Within rev-vdW-DF2, a tetragonal WGeSi(110) slab (I4mm, no. 107) (9.2 Å slab) (remark: doubtful: it includes the strain energy of another functional's geometry) is found to have a surface energy σ of 2.16 J/m^2. Within PET-OMat-S (machine-learned potential), the (110) surface of CsSc3Au2Te6 (C2/m) (4.0 Å film) is found to have a surface energy σ of 0.29 J/m^2. Within DFT (PBEsol), an orthorhombic In2AlAs3(100) slab (Imm2, no. 44) (6.3 Å slab) is found to have a surface energy σ of 0.67 J/m^2. Within SevenNet-0 (machine-learned potential), the (110) surface of Fe3MnPtNi (P4mm) (5.4 Å film) is found to have a surface energy σ of 1.73 J/m^2. Within DFT (PBEsol), an orthorhombic HfSnO4(010) slab (Cmmm, no. 65) (6.9 Å slab) (remark: doubtful: it includes the strain energy of another functional's geometry) is found to have a surface energy σ of 1.07 J/m^2. a cubic Sr2HfSiO6(110) slab (Fm-3m, no. 225) (10.9 Å slab) was studied in DFT (PBEsol), where its surface energy σ equals 2.43 J/m^2. Within rigid-ion Morse (force field), a cubic GeO2(001) slab (Pa-3, no. 205) (4.8 Å slab) is found to have a surface energy σ of 1.73 J/m^2. Within vdW-DF-cx, an orthorhombic Mg2Cu2SnSb(100) slab (Pmn2_1, no. 31) (4.3 Å slab) (remark: doubtful: it includes the strain energy of another functional's geometry) is found to have a surface energy σ of 1.06 J/m^2. a tetragonal RuAl2(110) slab (I4/mmm, no. 139) (17.7 Å slab) was studied in DFT (PBE) (remark: doubtful: it includes the strain energy of another functional's geometry), where its surface energy σ equals 1.71 J/m^2. Measurements on Cu (Fm-3m) find a mean surface energy of 1.65 J/m² (solid-vapour). The (311) surface of Cu (Fm-3m) (14.0 Å film) was studied in DFT (PBEsol), where its surface energy σ equals 1.95 J/m^2. The (10-10) face of sederholmite (NiSe) (9.5 Å slab) was studied in r2SCAN meta-GGA, where its surface energy σ equals 0.53 J/m^2. a NiAs-type ZrTe(10-10) slab (P6_3/mmc, no. 194) (12.8 Å slab) was studied in DFT (PBEsol), where its surface energy σ equals 0.97 J/m^2. The (010) surface of Ta2O5 (Cmmm) (19.5 Å film) was studied in SevenNet-0 (machine-learned potential), where its surface energy σ equals 0.61 J/m^2. As measured, LiF (Fm-3m) has a surface energy of 0.34 J/m² (experimental). a cubic LiF(001) slab (Fm-3m, no. 225) (13.7 Å slab) was studied in DFT (PBE) (remark: doubtful: it includes the strain energy of another functional's geometry), where its surface energy σ equals 0.16 J/m^2. The (010) surface of ZrPtSi (Pnma) (3.9 Å film) was studied in DFT (PBE), where its surface energy σ equals 2.10 J/m^2. The (11-20) surface of NbSiC2 (R3m) (8.0 Å film) was studied in r2SCAN meta-GGA, where its surface energy σ equals 1.81 J/m^2. Within PET-OMat-S (machine-learned potential), a tetragonal NbNiAl2(100) slab (I-4m2, no. 119) (5.7 Å slab) is found to have a surface energy σ of 1.80 J/m^2. a hexagonal InN(11-20) slab (7.1 Å slab) was studied in revPBE+D3(BJ) (remark: doubtful: it includes the strain energy of another functional's geometry), where its surface energy σ equals 1.64 J/m^2. a rhombohedral LiInO2(11-20) slab (R-3m, no. 166) (7.9 Å slab) was studied in MACE-MPA-0 (machine-learned potential), where its surface energy σ equals 1.35 J/m^2. Within SevenNet-0 (machine-learned potential), the (10-10) surface of 2H-GaCuO2 (P63/mmc) (10.5 Å film) is found to have a surface energy σ of 0.59 J/m^2. a rhombohedral K4ZnPAs(11-20) slab (R3m, no. 160) (5.6 Å slab) was studied in PW91 (remark: doubtful: it includes the strain energy of another functional's geometry), where its surface energy σ equals 0.30 J/m^2. Within PET-OMAD-S (machine-learned potential), the (001) surface of ReSTe (F-43m) (5.1 Å film) is found to have a surface energy σ of 0.60 J/m^2. Within DFT (PBEsol), the (010) surface of GaAlSb2 (Pmc21) (15.0 Å film) is found to have a surface energy σ of 0.55 J/m^2. Within PET-OMAD-S (machine-learned potential), a monoclinic GeSiN2O(010) slab (Cm, no. 8) (9.0 Å slab) is found to have a surface energy σ of 1.90 J/m^2.